Computed values

compound; space group; system; theory; result
Ti2NiSi6; Immm, orthorhombic; using the Co2NiSi6 cell parameters; PBE; density of electronic states g(E) within roughly 0.2 eV on either side of the Fermi level 0.461 states/eV per atom
L10 MnGa; P4/mmm, tetragonal; at 6 GPa; PBE; "density of electronic states g(E) within roughly 0.2 eV on either side of the Fermi level 0.454 states/eV per atom; average Fermi velocity 5.344 10⁵ m/s; spin polarisation in the vicinity of the Fermi level -25.71 %; largest local spin magnetic moment μ_spin 2.404 Bohr magnetons"
V2W3C2N3; Pm, monoclinic; using the Nb2W3C2N3 cell parameters; optB86b-vdW; density of electronic states g(E) within roughly 0.2 eV on either side of the Fermi level 0.222 states/eV per atom
Fe6CoNi; Amm2, orthorhombic; +1% (001) biaxial strain, out-of-plane dimension fixed; vdW-DF; "density of electronic states g(E) within roughly 0.2 eV on either side of the Fermi level 0.905 states/eV per atom; spin polarisation in the vicinity of the Fermi level -46.74 %; largest local spin magnetic moment μ_spin 2.571 Bohr magnetons"
Mo4SSeTe6; -; two-dimensional structure, under an in-plane biaxial strain of -1.5%; PBEsol; "density of electronic states g(E) within roughly 0.2 eV on either side of the Fermi level 0.322 states/eV per atom; total energy per atom referenced to zero strain 4.493 meV per atom; avg. in-plane σ2D (tension > 0) -3.177 N/m"
Ta2VMn; P2/m, monoclinic; under biaxial strain of -1% in the (001) plane; revPBE; "density of electronic states g(E) within roughly 0.2 eV on either side of the Fermi level 0.999 states/eV per atom; average Fermi velocity 3.673 10⁵ m/s"
D022 HfAl3; I4/mmm; -; PBE; "density of electronic states g(E) within roughly 0.2 eV on either side of the Fermi level 0.319 states/eV per atom; average Fermi velocity 6.497 10⁵ m/s; intraband plasma frequency ωp (isotropic average) 4.813 eV; Drude ħω_p (ab-plane component) 4.916 eV; Drude ħω_p (c-axis component) 4.601 eV; ρ0λ averaged over transport directions 15.38 10⁻¹⁶ Ω m²"
MnFePtNi5; P4/mmm; -3% biaxial strain in the (100) plane, other dimensions held; PBEsol; "density of electronic states g(E) within roughly 0.2 eV on either side of the Fermi level 0.888 states/eV per atom; spin polarisation in the vicinity of the Fermi level -19.56 %; largest local spin magnetic moment μ_spin 3.107 Bohr magnetons; total energy per atom referenced to zero strain 34.06 meV per atom; average in-plane stress (tensile positive) -16.88 GPa"
TaSiC2; P63mc, hexagonal; -; LDA; density of electronic states g(E) within roughly 0.2 eV on either side of the Fermi level 0.338 states/eV per atom
CaV2As2; P-3m1; -; PBEsol+SOC; density of electronic states g(E) within roughly 0.2 eV on either side of the Fermi level 0.486 states/eV per atom
BaAl4; I4/mmm, tetragonal; under biaxial strain of +4.5% in the (001) plane; PBE; density of electronic states g(E) within roughly 0.2 eV on either side of the Fermi level 0.346 states/eV per atom
Hf2Ta3C5; R-3m, rhombohedral; ε_[1-100] = -0.5%, uniaxial; PBEsol; "density of electronic states g(E) within roughly 0.2 eV on either side of the Fermi level 0.254 states/eV per atom; total energy per atom referenced to zero strain 0.569 meV per atom; uniaxial stress (tension positive) -2.712 GPa"
NbTiSiGe; Pmmm, orthorhombic; at 10 GPa; WC; "density of electronic states g(E) within roughly 0.2 eV on either side of the Fermi level 0.582 states/eV per atom; average Fermi velocity 4.711 10⁵ m/s"
ThAu2; P6/mmm, hexagonal; at 3 GPa; r2SCAN+SOC; "density of electronic states g(E) within roughly 0.2 eV on either side of the Fermi level 0.526 states/eV per atom; average Fermi velocity 5.082 10⁵ m/s"
ZrTa3Si4; Pmmm, orthorhombic; -; LAK; density of electronic states g(E) within roughly 0.2 eV on either side of the Fermi level 0.324 states/eV per atom
ZrP2 (zirconium diphosphide); P6/mmm, hexagonal; using the YP2 cell parameters; LDA; "density of electronic states g(E) within roughly 0.2 eV on either side of the Fermi level 0.559 states/eV per atom; average Fermi velocity 7.239 10⁵ m/s"